| Compound | Symmetry | Functional | Remark | Highest phonon wavenumber at q = 0 (without LO–TO splitting) [cm^-1] |
|---|---|---|---|---|
| LaYGaAl | F4̄3m, no. 216 | HSE06 | without LO-TO splitting | 238 |